Q: What does revPBE+D3(BJ) give for AuSrSi$_3$ (I4mm, No. 107) (+2.25% isotropic strain within the (001) plane)?
A: The volume per atom is 19.2 Å³/atom.

Task: estimate the PBE result for ReW$_3$ (Pm$\bar{3}$n, No. 223).
Answer: volume per atom 15.8 Å³/atom

Task: estimate the PET-OMAD-S (machine-learned potential) result for SnZrPb$_2$O$_6$ (R3m, No. 160).
Answer: volume per atom 14.1 Å³/atom

Task: estimate the MACE-MPA-0 (machine-learned potential) result for ScAl3O6 (R3) (-1.5% biaxial strain in the (0001) plane).
Answer: volume per atom 9.3 Å³/atom

Task: estimate the revTPSS result for SnTiO2Se (Pmm2).
Answer: volume per atom 17.2 Å³/atom

Task: estimate the rigid-ion Morse (force field) result for TiFe$_2$BaO$_6$ (R3, No. 146) (-1% uniaxial strain parallel to [0001]).
Answer: volume per atom 11.8 Å³/atom

Task: estimate the PBE result for HfMn6Sn6 (P6/mmm) (+0.75% biaxial strain in the (0001) plane).
Answer: volume per atom 17.6 Å³/atom

Task: estimate the PBEsol result for SnAuAg$_2$ (Pm, No. 6).
Answer: volume per atom 18.3 Å³/atom

Q: What does rev-vdW-DF2 give for Sn4PtSe10 (P-3m1) (+1% uniaxial strain along [11-20])?
A: The volume per atom is 25.0 Å³/atom.

Task: estimate the PBE+D3(BJ) result for BaAl4 (I4/mmm) (at 2 GPa).
Answer: volume per atom 22.1 Å³/atom

Task: estimate the LDA result for 1T-hafnium(IV) selenide (+1% isotropic strain within the (0001) plane).
Answer: volume per atom 23.8 Å³/atom

Q: What does LDA give for InSc2AlO6 (R3) (+1.5% biaxial strain in the (0001) plane)?
A: The volume per atom is 10.8 Å³/atom.

Task: estimate the Stillinger-Weber (force field) result for Zn$_4$Te$_2$SSe (Amm2, No. 38).
Answer: volume per atom 24.9 Å³/atom

Task: estimate the PBE+D3(BJ) result for AlBN$_2$ (P$\bar{3}$m1, No. 164) (under 0.5 GPa).
Answer: volume per atom 12.0 Å³/atom

Q: What does r2SCAN give for CuSbTeSe (R3m, No. 160)?
A: The volume per atom is 26.6 Å³/atom.

Q: What does PET-OMat-S (machine-learned potential) give for AlGaNSb (P3m1, No. 156)?
A: The volume per atom is 18.5 Å³/atom.